Calculated properties

Be1 Cd1 S2 (320) surface (Pna2₁, no. 33) | DFT-r2SCAN | surface energy 0.48 J/m²
Lu1 Pt2 Si1 (301) surface (Pnma, no. 62) | DFT-r2SCAN | surface energy 1.65 J/m²
Ga2 I6 Zr1 (112̄6) surface (R3̄, no. 148) | r2SCAN+D4 | surface energy 0.16 J/m²
β-Sr2SiO4 (P21/c), (010) surface | DFT-r2SCAN | surface energy 0.95 J/m²
Nb1 Se2 (0001) surface (P6̄m2, no. 187) | r2SCAN+D4 | surface energy 0.15 J/m²
Co1 Ga1 Mn1 V1 (100) surface (F4̄3m, no. 216) | DFT-r2SCAN | surface energy 2.05 J/m²
C₆H₅N₃ (110) surface (Pna2₁, no. 33) | DFT-r2SCAN | surface energy 0.07 J/m²
Be2 Pt3 (112̄1) surface (P3̄m1, no. 164) | DFT-r2SCAN | surface energy 2.25 J/m²
Al1 Ni1 Zr1 (0001) surface (P6̄2m, no. 189), spin-restricted | DFT-r2SCAN | surface energy 2.17 J/m²
Ba3Sn2 (R-3), (10-11) surface | r2SCAN+rVV10 | surface energy 0.58 J/m²
Nb2 Ta5 W5 (001) surface (C2/m, no. 12) | DFT-r2SCAN | surface energy 2.82 J/m²
Ag3BiTe4 (P-1), (011) surface | r2SCAN+rVV10 | surface energy 0.40 J/m²
B8 AlAs (213̄0) surface | DFT-r2SCAN | surface energy 0.59 J/m²
Ag7 Cu33 (010) surface (P1, no. 1) | DFT-r2SCAN | surface energy 1.48 J/m²
Ga2 Mg2 S4 Se1 (112̄3) surface (P3m1, no. 156) | r2SCAN+rVV10 (remark: perhaps lowered by a distortion) | surface energy 0.70 J/m²
MgNbN2 (P63/mmc), (10-12) surface | DFT-r2SCAN | surface energy 2.05 J/m²